1. Sc2InGaAl2N6 [P1]: PW91 (remark: doubtful) electron effective mass m* 0.72 m_e
2. orthorhombic Ge3HfO8 [#71], at the lattice parameters of TiGe3O8: DFT-PBE (remark: doubtful) electron effective mass m* 0.28 m_e
3. trigonal Mg3SSeTe [#156]: DFT-PBE electron effective mass m* 0.21 m_e
4. wurtzite GaP [P63mc]: DFT-PBE electron effective mass m* 0.18 m_e [expt.: GaP (F-43m): electron mass = 0.25 m_e (n-type, cyclotron mass, B along [100], pulsed-field cyclotron resonance)]
5. trigonal Ge2SbScTe5 [#156]: rev-vdW-DF2 electron effective mass m* 0.38 m_e
6. In3Al3P2As4 [Cm], +0.8% biaxial strain in the (010) plane: PBEsol+D3 electron effective mass m* 0.07 m_e
7. scheelite strontium tungstate [#88], -4.5% (001) biaxial strain: SCAN (remark: doubtful) electron effective mass m* 3.35 m_e
8. GaAlO3 [R32]: DFT-PBE electron effective mass m* 0.30 m_e